First-principles data

Formula  Symmetry  System  Method  Remark  Result
α-cristobalite SiO$_2$(101) surface with 4.9 Si-H groups per nm²  -  reaction aniline → NHPh* + H* (by N-H scission, opening one of the surface's Si-O bonds), 1.63 nm² cell, gas at 10 Pa  transition-state theory on r2SCAN+rVV10  this method missed its lab check on sticking probabilities; with estimated vibrations  log10 of the prefactor of the reaction from the adsorbed state in s⁻¹ at 250 °C 11.9; log10 k$_{fwd}$ (k$_{fwd}$ in s⁻¹, adsorbed reactant) at 250 °C -5.9
amorphous In$_2$O$_3$ (a-In$_2$O$_3$)  -  O atom (bonded to 4 In; 3.49 Å from the defect) at an O vacancy (charge +2; the missing O was bonded to 3 In; nearest metals In at 2.4 Å, In at 2.6 Å, In at 2.8 Å, In at 3.8 Å and In at 3.9 Å)  r2SCAN  not checked against measurements; a learned potential made the glass; without the cell's charged background, about 0.2 eV higher per unit of positive charge; with the core hole its sign may differ  initial-state O 1s core-level binding energy shift relative to the O average in the defect-free film 0.75 eV; defect-induced initial-state shift in the O 1s binding energy of the same atom 0.35 eV
the aqueous conversion of [Hf(CO3)(OH)2(H2O)3] (pentagonal bipyramidal, singlet, ligand bound by 2 O) to [Hf(CO3)(OH)2(H2O)2] (trigonal prismatic, singlet, ligand bound by 2 O)  -  balanced by liquid water; ligand, in any protonation state: carbonate  r2SCAN-D4/SMD//B3LYP-D4 with no outer waters  not checked against measurements  standard ΔG at 25 °C 12.1 kJ/mol
amorphous In-Ga oxide (In:Ga = 2:1)  -  O atom (bonded to 4 In; 3.23 Å from the defect) at an O vacancy holding one H (charge -1; as H on metal; the missing O was bonded to 2 In and 1 Ga; nearest metals In at 1.8 Å, In at 2.2 Å, Ga at 2.9 Å, Ga at 3.2 Å and Ga at 3.2 Å)  r2SCAN  such values missed their lab check; a learned potential made the glass; it may ionize in a larger cell; metals trap two of the electrons, and in HSE06 such forms are almost never as stable as charge +1  ¹⁷O C_Q 2.03 MHz; EFG tensor asymmetry 0.70
aminated monoclinic HfO2(001), with 3.8 bridging NH2 and 3.8 bridging OH per nm²  -  Mo atom (in ClMoO2; bonded to 2 O and Cl, and to 2 O and N of the surface) of the adsorbed product of the step N-H* + MoO2Cl2 → N-MoO2Cl* + HCl, coverage 0.95 per nm²  r2SCAN on r2SCAN+rVV10 geometries  the surface is metastable, as it has a lower form; the product may have lower forms; less sure, as electrons probably drifted into a level that the hole pulls down  Bader charge of Mo with the core hole (hole charge included) 2.27 e; change in adsorbate Bader electron population from the ground state to the core-hole state (overestimates electron transfer) 0.67
bare NiAl(110)  -  F atom (bonded to C; one of 3 alike) of intact adsorbed CF3, coverage 1.08 per nm²  PBEsol ΔSCF on r2SCAN+rVV10 geometries  not checked against measurements; at best metastable, as a reacted form is lower  F 1s BE shift (after adding the work function of the surface without adsorbates, reference: F attached to H in HF vapor) -3.50 eV
hexagonal lanthanum oxide  P-3m1, no. 164  interstitial nitrogen (N$_\text{i}$), in the lowest form on its migration path  r2SCAN  not checked against measurements  lowest principal value of the defect elastic dipole, q = -3, Fermi energy at the valence-band maximum (expansion positive) 6.8 eV; elastic dipole P$_{mid}$ (intermediate eigenvalue, positive for outward expansion of the crystal), charge -3, E$_F$ = VBM 17.7 eV; largest principal value of the elastic dipole tensor in charge state -3 with the Fermi level at the VBM (positive for lattice expansion) 17.7 eV
w-AlN:B with B at 4.17% of cation sites  -  (0001) film at +2% biaxial strain, one quasi-random Al46B2N48 cell, uniform polarization reversal through the layered hexagonal structure  r2SCAN+rVV10  not checked against measurements  energy barrier for polarization reversal 293.9 meV per formula unit; total energy change on polarization reversal with the dopant configuration frozen 0.0 meV per formula unit
beta-silicon nitride  -  carbon-carbon pair (C$_\text{N}$–C$_\text{Si}$), charge -1, Cs symmetry, atom: the other of the defect's two C, with 1 C and 2 Si as neighbours  r2SCAN  further local modes may be missing  on-site IFC along the stiffest principal axis (rest of the lattice fixed) 60.3 eV/Å²; on-site force constant along the intermediate principal axis (all other atoms fixed) 35.6 eV/Å²; smallest eigenvalue of the on-site force-constant matrix with all other atoms held fixed 10.1 eV/Å²
SiO$_2$ on Si$_{0.75}$Ge$_{0.25}$(110) pseudomorphic to Si  -  Si atom (bonded to 3 Si at 2.34 to 2.38 Å; 2.3 Å from the defect's centre; 2.5 Å into the Si0.75Ge0.25 from the interface) at a Si vacancy (charge -1; spin moment 1 μB; 4.5 Å into the Si0.75Ge0.25 from the interface) in a stack  PBEsol ΔSCF on HSE06 geometries  atoms' shifts narrowly missed their lab check; one small model of the interface; the frozen core made Si's shifts 12% too large in test molecules  initial-state component of the Si 2p binding-energy shift, referenced to the average peak position inside the pristine Si$_{0.75}$Ge$_{0.25}$ -0.89 eV; final-state contribution to the Si 2p binding-energy shift relative to the mean line inside defect-free Si$_{0.75}$Ge$_{0.25}$ -0.16 eV
gas-phase dissociation WO(OMe) → W(OMe) + O  -  -  ωB97M-V//ωB97X-D3(BJ)  not checked against measurements; a ground state's spin is unsure  ΔE$_{diss}$(0 K) 7.47 eV
clean W(110) surface  -  reaction CH3O3S* → CH3O2S* + O* at a full inhibitor layer of methanesulfonic acid (bound by MeSO3H → CH3SO3* + ½ H2; 6.1 per nm²), 1.48 nm² cell  RPBE//r2SCAN+rVV10  r2SCAN+rVV10 missed its lab check on layers' densities and losses  kinetic barrier 1.29 eV
rock salt AlN with Sc on 12.5% of the cation sites  -  stress-free, one quasi-random Al42Sc6N48 cell  r2SCAN+rVV10  -  cell volume per cation 17.28 Å^3
unsupported (101) nanosheet comprising 5 cationic layers of t-Hf$_{0.5}$Zr$_{0.5}$O$_2$ (P42/nmc)  -  indexed on a 3.6 × 3.6 × 5.2 Å cell, Hf and Zr in alternate planes, with 4 H2O taken up on each face per 45 Å² cell  r2SCAN+rVV10  not checked against measurements  relative energy of the parent bulk polymorph, referenced to bulk monoclinic P21/c 94.9 meV per cation
a parallel bilayer of boron phosphide on MoS2 sliding from AbA Bc to AbA Ca stacking  -  sites lettered from the bottom, anions in capitals, strained to a common lattice  r2SCAN+rVV10  not checked against measurements  a 3.185 angstrom; equi-biaxial in-plane strain ε$_∥$ in MoS$_2$ 0.45 %; biaxial strain of the boron phosphide layer -0.41 %; interlayer binding energy (in AbA Bc stacking) 20.28 meV/Å²
N on O's site in amorphous In-Zn oxide (In:Zn = 1:2)  -  at an O site originally bonded to Zn at 1.95 Å, Zn at 1.98 Å, In at 2.17 Å, In at 2.28 Å  HSE06  a learned potential made the glass; not checked against measurements, and a related check on crystals missed; one site in one model  ε(+1/-1) − E$_v$ 1.66 eV
hexagonal AlN (layered, sheets fixed flat) with an average B cation-site occupancy of 16.7% and the dopants in successively filled adjacent layers perpendicular to c  -  stress-free, Al40B8N48 cell  HSE06 on r2SCAN+rVV10 geometries  this method missed its lab check  calculated band gap (counting any defect levels) 3.83 eV
amorphous indium gallium zinc oxide with an atomic ratio of In:Ga:Zn = 1:2:1  -  O atom (of a hydroxyl; neighbours Ga at 1.81 Å (which has 4 O), In at 2.09 Å (5 O); H at 1.025 Å; 1.02 Å from the defect) at an O vacancy holding two H (charge +2; as one H on metal and a hydroxyl; the missing O was bonded to 1 Ga and 3 Zn; nearest metals Zn at 1.8 Å, Zn at 1.9 Å, Zn at 2.1 Å, Ga at 2.4 Å and In at 3.4 Å)  r2SCAN  not checked against measurements; a learned potential made the glass; without the cell's charged background, about 0.2 eV higher per unit of positive charge; with the core hole its sign may differ  initial-state O 1s core-level binding energy shift relative to the O average in the defect-free film 0.54 eV; defect-induced initial-state shift in the O 1s binding energy of the same atom 0.88 eV
amorphous In-Zn mixed oxide with a molar In-to-Zn ratio of 1:3  -  Zn atom (bonded to 4 O; 2.64 Å from the defect) (the lower in shift of 2 such) at interstitial H (charge +1; as a hydroxyl; nearest metals Zn at 2.5 Å, Zn at 2.5 Å, Zn at 2.6 Å, Zn at 2.6 Å and Zn at 2.6 Å)  r2SCAN  not checked against measurements; a learned potential made the glass; includes a lasting rearrangement of the glass; without the cell's charged background, about 0.2 eV higher per unit of positive charge; with the core hole its sign may differ  initial-state Zn 1s core-level binding energy shift relative to the Zn average in the defect-free film -0.34 eV; defect-induced initial-state shift in the Zn 1s binding energy of the same atom -0.08 eV
Cl-terminated Si(001)-(2×1)  -  reaction SiH4(g) + Cl* → SiH3* + HCl(g) (exchange with a surface group; the two bonds swap partners) at a surface Ge atom next to Ge, 2.36 nm² cell  rev-vdW-DF2//r2SCAN+rVV10  not checked against measurements; other bonds change too  forward reaction barrier from the adsorbed state 1.49 eV; apparent barrier referenced to separated reactants 1.36 eV; reverse activation energy from the adsorbed products 1.01 eV
polar orthorhombic (Pca21) ZrO2 with Lu on 18.8% of the cation sites and compensating vacancies on 4.69% of the O sites  -  stress-free, one quasi-random Zr26Lu6O61 cell, single domain, axis 1 the long one and 3 along the polarization as counted from fluorite  r2SCAN+rVV10  the polar phase is strongly distorted; functionals disagree widely  clamped-ion piezoelectric coefficient e33 0.41 C/m2; e33, ionic part -0.45 C/m2
gaseous [GaF3]2  -  -  PBE0-D3(BJ)  -  electric dipole moment 0.00 D; HOMO energy level -11.96 eV; calculated E$_{gap}$ (HOMO-LUMO) 9.28 eV; ZPE correction to the electronic energy 38.1 kJ/mol; standard molar entropy S°_m(298 K) 419 J/(mol K); calculated harmonic wavenumber of the strongest IR absorption band 494 cm^-1
gaseous C15H30N3O6Sb (SMILES CCN(CC)C(=O)[O][Sb]([O]C(=O)N(CC)CC)[O]C(=O)N(CC)CC)  -  from the crystal with space group R-3, 2 formula units per primitive cell  rev-vdW-DF2  -  dipole moment μ 4.23 D; mean Sb-O bond length 2.108 angstrom
cyclo[CCHCH(O)CHCHCH](ads) + O(ads) → cyclo[CCCH(O)CHCHCH](ads) + OH(ads) on Mo(321)  -  -  rev-vdW-DF2  not checked against measurements  reaction energy at infinite separation of the adsorbed species -0.12 eV